Calculated properties

Calculations on Ar at the Σ9 (221)[1-10] symmetric tilt grain boundary in bcc Mo (substituting for Mo 1.6 Å from the boundary plane, one solute atom per 0.89 nm²) with r²SCAN (remark: this method missed its lab check; the solute relaxes over 1 Å off that site) yield an E_seg relative to a substitutional site in bulk Mo (negative if bound) of -1.87 eV.